Calculated properties

1. cubic Mg<sub>3</sub>NF<sub>3</sub>(100) deposited on hexagonal BN(0001): r2SCAN+rVV10 with HSE06 band edges valence band lineup (film measured from the substrate) 0.0419 eV, conduction band lineup (film measured from the substrate) 0.00746 eV
2. perovskite LaLuO<sub>3</sub>(100) deposited on tetragonal Si<sub>3</sub>Ge(110) [diamond structure (100)], lattice match 2: r2SCAN+rVV10 with HSE06 band edges valence band lineup (film measured from the substrate) -3.69 eV, conduction band lineup (film measured from the substrate) 2.04 eV
3. stannite Cu<sub>2</sub>CdGeTe<sub>4</sub>(001) deposited on tetragonal Ba<sub>3</sub>In<sub>2</sub>O<sub>6</sub>(001): r2SCAN+rVV10 with HSE06 band edges valence band lineup (film measured from the substrate) 1.77 eV, conduction band lineup (film measured from the substrate) 0.183 eV
4. tetragonal NbO<sub>2</sub>(101) deposited on cubic Si(111): r2SCAN+rVV10 with HSE06 band edges valence band lineup (film measured from the substrate) -0.575 eV, conduction band lineup (film measured from the substrate) -0.173 eV
5. tetragonal Dy<sub>2</sub>O<sub>2</sub>Te(103) deposited on cubic BaSnO<sub>3</sub>(110): r2SCAN+rVV10 with HSE06 band edges (remark: 4f levels left out) valence band lineup (film measured from the substrate) 2.49 eV, conduction band lineup (film measured from the substrate) 1.57 eV
6. I41/a BaWO4(001) on Pnnm In4Se3(010): r2SCAN+rVV10 with HSE06 band edges valence band lineup (film measured from the substrate) -3.41 eV, conduction band lineup (film measured from the substrate) 2.18 eV
7. cubic SrTe(100) deposited on cubic BAs(110), lattice match 2: r2SCAN+rVV10 with HSE06 band edges valence band lineup (film measured from the substrate) -0.267 eV, conduction band lineup (film measured from the substrate) 0.177 eV
8. α-SrTa<sub>2</sub>O<sub>6</sub>(001) deposited on tetragonal CdZnTe<sub>2</sub>(100) [zincblende (110)]: r2SCAN+rVV10 with HSE06 band edges valence band lineup (film measured from the substrate) -3.01 eV, conduction band lineup (film measured from the substrate) 0.259 eV
9. cubic SrS(100) deposited on tetragonal LuVO<sub>4</sub>(110): r2SCAN+rVV10 with HSE06 band edges valence band lineup (film measured from the substrate) 3.13 eV, conduction band lineup (film measured from the substrate) 2.13 eV
10. P63/mmc TlInS2(10-14) on Fd-3m Si(111), fit 3: r2SCAN+rVV10 with HSE06 band edges valence band lineup (film measured from the substrate) -0.687 eV, conduction band lineup (film measured from the substrate) -1.02 eV
11. Fm-3m Xe(100) on P-3m1 CaMg2N2(0001): r2SCAN+rVV10 with HSE06 band edges valence band lineup (film measured from the substrate) -4.64 eV, conduction band lineup (film measured from the substrate) -0.978 eV
12. cubic BaF<sub>2</sub>(110) deposited on cubic InAs(110): r2SCAN+rVV10 with HSE06 band edges valence band lineup (film measured from the substrate) -5.23 eV, conduction band lineup (film measured from the substrate) 3.31 eV
13. tetragonal CuBSe<sub>2</sub>(101) deposited on cubic AlP(110): r2SCAN+rVV10 with HSE06 band edges valence band lineup (film measured from the substrate) 0.943 eV, conduction band lineup (film measured from the substrate) 1.02 eV
14. rhombohedral MoS<sub>2</sub>(0001) deposited on orthorhombic RuAs<sub>2</sub>(001): r2SCAN+rVV10 with HSE06 band edges valence band lineup (film measured from the substrate) -0.162 eV, conduction band lineup (film measured from the substrate) 0.251 eV
15. P63/mmc InGaO3(10-10) on P63/mmc MoSe2(0001), fit 2: r2SCAN+rVV10 with HSE06 band edges valence band lineup (film measured from the substrate) -1.43 eV, conduction band lineup (film measured from the substrate) 0.463 eV
16. rhombohedral CdCN<sub>2</sub>(01-12) deposited on orthorhombic FeP<sub>2</sub>(010): r2SCAN+rVV10 with HSE06 band edges valence band lineup (film measured from the substrate) -0.934 eV, conduction band lineup (film measured from the substrate) 1.05 eV
17. cubic TiPtGe(100) deposited on tetragonal BaCu<sub>2</sub>O<sub>2</sub>(001): r2SCAN+rVV10 with HSE06 band edges valence band lineup (film measured from the substrate) 1.99 eV, conduction band lineup (film measured from the substrate) 0.908 eV
18. triclinic HfZrO<sub>4</sub>(001) [baddeleyite (001)] deposited on ferroelectric orthorhombic HfO<sub>2</sub>(100): r2SCAN+rVV10 with HSE06 band edges valence band lineup (film measured from the substrate) 0.0302 eV, conduction band lineup (film measured from the substrate) -0.642 eV
19. monoclinic K<sub>2</sub>PaF<sub>7</sub>(001) deposited on tetragonal SnO<sub>2</sub>(110): r2SCAN+rVV10 with HSE06 band edges valence band lineup (film measured from the substrate) -2.44 eV, conduction band lineup (film measured from the substrate) 0.632 eV
20. tetragonal InGaAs<sub>2</sub>(112) [zincblende (110)] deposited on trigonal MgBr<sub>2</sub>(0001): r2SCAN+rVV10 with HSE06 band edges valence band lineup (film measured from the substrate) 2.98 eV, conduction band lineup (film measured from the substrate) -1.92 eV
21. PbFCl-type BaHBr(001) deposited on cubic Ge(100): r2SCAN+rVV10 with HSE06 band edges valence band lineup (film measured from the substrate) -2.40 eV, conduction band lineup (film measured from the substrate) 1.01 eV
22. SiO<sub>2</sub>(001) (I-42d) deposited on 4H-CdBr<sub>2</sub>(0001) [4H polytype]: r2SCAN+rVV10 with HSE06 band edges valence band lineup (film measured from the substrate) -1.14 eV, conduction band lineup (film measured from the substrate) 2.80 eV
23. trigonal CaMg<sub>2</sub>N<sub>2</sub>(10-11) deposited on tetragonal CdSiAs<sub>2</sub>(110): r2SCAN+rVV10 with HSE06 band edges valence band lineup (film measured from the substrate) -0.584 eV, conduction band lineup (film measured from the substrate) 1.27 eV
24. P42/mnm ZnF2(101) on C2/c Nb2O5(100): r2SCAN+rVV10 with HSE06 band edges valence band lineup (film measured from the substrate) -0.998 eV, conduction band lineup (film measured from the substrate) 1.05 eV